RPBE ΔSCF on r²SCAN+rVV10 geometries gives a surface Cu atom (bonded to 9 Cu, and to Ru of the adsorbate; level with the adsorbate-free surface's top heavy atom) beside reacted tricarbonyl(1,3-cyclohexadiene)ruthenium (split into C8H8O2Ru (on Cu) and CO (on Cu)) on bare Cu(111) (coverage 1.14 per nm²) (remark: its lab check passed, but had no case like this; other products may be lower) a core-level Cu 2p3/2 binding energy (from the Fermi level, calibrated to one measured line) of 932.64 eV and a core-level Cu 2p3/2 binding-energy shift (relative to the substrate's own line) of -0.17 eV.